r²SCAN predicts that zinc-blende Ge<sub>0.5</sub>Si<sub>0.5</sub> [F-43m] (temperature: 300) has a maximum directional lattice thermal conductivity at room temperature from the Boltzmann transport equation with r2SCAN of 136.20 W/(m·K), an average LTC at room temperature excluding isotope scattering, from r2SCAN Boltzmann transport calculations of 205.83 W/(m·K), a r2SCAN BTE 4ph share of heat-carrying phonon scattering at room temperature of 11.8 %, a phonon MFP at 50% of cumulative κ<sub>L</sub> at room temperature from the Boltzmann transport equation with r2SCAN of 885.5 nm, a lattice contribution to the thermal conductivity along a at room temperature (Boltzmann transport, r2SCAN functional) of 136.20 W/(m·K) and a b-axis κ<sub>l</sub> at room temperature obtained by solving the BTE with the r²SCAN functional of 136.20 W/(m·K).
HSE06, of the electrons alone, at long wavelengths gives TlNbO3 [Fd-3m] an optical anisotropy Δn of 0.000 and a refractive index of 2.524.